Calculated properties

1. Ba6AuScAl2Ta2O18 (No. 71): HSE06 hybrid DFT computed E_g 2.35 eV